First-principles data

Crystal & Symmetry & System & Method & Remark & Result \\
\hline
Kr & Fm-3m & at 4 GPa & LDA+SOC & - & directional harmonic mean hole mass ⟨1/m_h*⟩⁻¹ 1.072 mₑ \\
GaAl₃P₃Sb & R3m & - & LDA & - & directional harmonic mean hole mass ⟨1/m_h*⟩⁻¹ 0.258 mₑ; Voigt–Reuss–Hill shear modulus 44.80 GPa; modulus of elasticity (Hill average) 112.9 GPa; c11 145.3 GPa; c12 48.13 GPa \\
MgHg₂ZnTe₄ & P4̄m2 & under uniaxial strain of -0.5% in the [001] direction & r2SCAN+rVV10+SOC & - & directional harmonic mean hole mass ⟨1/m_h*⟩⁻¹ 0.112 mₑ \\
C₆H₅IN₂ & P1̄ & - & LDA & doubtful & directional harmonic mean hole mass ⟨1/m_h*⟩⁻¹ 3.110 mₑ \\
Sn5Ge3O8 & I4mm & - & r2SCAN & - & directional harmonic mean hole mass ⟨1/m_h*⟩⁻¹ 1.303 mₑ; median of the energy distribution of optical transitions 4.874 eV \\
LaLuO₃ & P3m1 & - & mBJ & - & directional harmonic mean hole mass ⟨1/m_h*⟩⁻¹ 1.647 mₑ \\
Mg2In2O5 & P63/mmc & - & WC & doubtful & directional harmonic mean hole mass ⟨1/m_h*⟩⁻¹ 3.609 mₑ \\
MnGe₂O₅ & P1̄ & - & PBEsol & not the ground state; doubtful: the gap is so narrow that the bands may be inverted & directional harmonic mean hole mass ⟨1/m_h*⟩⁻¹ 4.236 mₑ \\
Li₃TaO₄ & Pmn2₁ & P = 7.5 GPa & PBEsol & - & directional harmonic mean hole mass ⟨1/m_h*⟩⁻¹ 2.047 mₑ \\
GaAl2P3 & Cc & - & EV93 & - & directional harmonic mean hole mass ⟨1/m_h*⟩⁻¹ 0.342 mₑ \\
PbFCl & - & sheet & GLLB-SC & - & directional harmonic mean hole mass ⟨1/m_h*⟩⁻¹ 1.009 mₑ \\
Al₅GaN₅As & P1 & (001) in-plane biaxial strain of +2.4% & r2SCAN+D3(BJ)-ATM & doubtful & directional harmonic mean hole mass ⟨1/m_h*⟩⁻¹ 0.737 mₑ \\